| compound | symmetry | theory | elastic shear modulus [GPa] | tensile modulus [GPa] | lab value |
|---|---|---|---|---|---|
| Sm₃GaO₆ | No. 36 | r2SCAN+rVV10 | 62 | 163 | - |
| AlGe | No. 2 | DFT-r2SCAN | 43 | 106 | - |
| In₂BiTe | No. 166 | r2SCAN+rVV10 | 20 | 54 | - |
| Bi₃O₂S₃ | No. 12 | DFT-r2SCAN | 24 | 64 | - |
| CuZnGaSe₃ | No. 8 | r2SCAN+rVV10 | 30 | 80 | - |
| Y₄S₅ | No. 87 | DFT (LDA) | 51 | 126 | - |
| ScNiIrSi₃ | No. 139 | DFT-r2SCAN | 96 | 241 | - |
| Nb₂MoO₆ | No. 13 | r2SCAN+U | 90 | 232 | - |
| Ti3IrO | Cmcm | DFT-r2SCAN | 95 | 248 | - |
| Cs₃OsO₄ | No. 62 | DFT-r2SCAN | 13 | 34 | - |
| CaV₄O₁₀ | No. 25 | r2SCAN+U | 36 | 90 | - |
| Ruddlesden–Popper Sr₃Ti₂O₇ | No. 139 | DFT-r2SCAN | 93 | 232 | - |
| Ti2O(PO4)2 | C2/m | DFT-r2SCAN | 64 | 159 | - |
| Al2Ge4O10(O2) | P-1 | r2SCAN+rVV10 | 39 | 95 | - |
| Sc7V9O24 | P1 | r2SCAN+U | 84 | 222 | - |
| CuCo2O4 | I41/amd | r2SCAN+U | 91 | 239 | - |
| ZrVO4 | C2/c | DFT-r2SCAN | 98 | 259 | - |
| Sc4AlN3 | P63/mmc | DFT-r2SCAN | 111 | 267 | - |
| ThRe2Al10 | Cmcm | DFT-r2SCAN | 79 | 196 | - |
| τ-boride Nb₂Co₂₁B₆ | - | DFT-r2SCAN | 108 | 282 | - |
| Rh₄ZnSi₂ | No. 123 | DFT-r2SCAN | 99 | 260 | - |
| V₂AlN | No. 194 | DFT-PBEsol | 136 | 329 | - |
| NaCl-type tin monoselenide | - | r2SCAN+rVV10 | 33 | 83 | SnSe (Pnma): Young's modulus = 26.4 GPa (ultrasonic pulse echo); SnSe (α, Pnma): shear modulus = 16 GPa |
| ZnAl₄ | No. 166 | DFT-r2SCAN | 37 | 97 | - |
| ordered Mg₀.₈Hg₀.₂S | No. 160 | r2SCAN+rVV10 | 18 | 50 | - |
| SrRh₆B₄ | No. 191 | DFT-r2SCAN | 92.8 | 240 | - |
| Y₂CoSn₆ | No. 65 | DFT-r2SCAN | 45 | 111 | - |
| Ti2ON | R-3m | DFT-r2SCAN | 138 | 350 | - |
| Ba₈AuN₄ | No. 166 | r2SCAN+rVV10 | 10 | 27 | - |
| Cu₂MgSnTe₄ | No. 121 | r2SCAN+rVV10 | 19 | 51 | - |
| CdAlON | No. 26 | DFT-r2SCAN | 55 | 147 | - |
| TaIr₂ | No. 63 | DFT-r2SCAN | 135 | 353 | - |